{"compound": "clean Ti(0001) surface", "system": "adsorbed product of the step NH3 → NH2* + H* (NH3 dissociates at a bond to H), surface coverage 0.84 nm⁻²", "method": "r²SCAN on r²SCAN+rVV10 geometries", "remark": "the product may have lower forms", "work function with the adsorbate [eV]": 4.20}